First-principles data

A Zn atom (bonded to 4 O; 3.80 Å from the defect) at interstitial H (charge -1; as a hydroxyl; nearest metals Zn at 2.2 Å, In at 2.4 Å, In at 2.6 Å, Zn at 2.7 Å and Zn at 2.8 Å) in amorphous multicomponent oxide with In, Ga and Zn cations in a mole ratio of 2:1:3 was studied in HSE06 on r2SCAN geometries (remark: such values missed their lab check; a learned potential made the glass; it may ionize in a larger cell; metals trap two of the electrons, and in HSE06 such forms are almost never as stable as charge +1), where its QCC C_Q for Zn-67 equals 23.0 MHz.

A Zn atom (bonded to 4 O; 2.99 Å from the defect) at interstitial H (charge -1; as H on metal; nearest metals In at 1.8 Å, Zn at 1.8 Å, Zn at 2.8 Å, Zn at 2.9 Å and Zn at 3.0 Å) in amorphous In-Zn oxide (In:Zn = 1:5) was studied in HSE06 on r2SCAN geometries (remark: such values missed their lab check; a learned potential made the glass; usually not the lowest form at this charge), where its QCC C_Q for Zn-67 equals 19.4 MHz.